{"compound": "GaSb", "system": "complex formed by a Ga-site vacancy and an interstitial H atom, charge -2, atom: Ga with 4 Sb at 2.63 to 2.69 Å, 4.2 Å from the defect", "method": "PBEsol ΔSCF on r2SCAN geometries", "remark": "such values missed their lab check, which had only other elements; one k-point can split like atoms by about 0.3 eV", "Ga 2p core-level binding energy shift from the defect-free crystal [eV]": -0.48}